Calculated properties

RPBE predicts that CsScBr2Cl (space group P4/mmm) (+0.75% biaxial strain in the (110) plane) has a density of states within about 0.2 eV of the Fermi level of 0.791 states/eV per atom, an energy relative to the unstrained cell of 0.801 meV/atom and a mean in-plane stress, positive in tension of 0.321 GPa. DFT-PBEsol gives WMoO6 (space group P4/mmm) (remark: doubtful) a density of states within about 0.2 eV of the Fermi level of 0.078 states/eV per atom.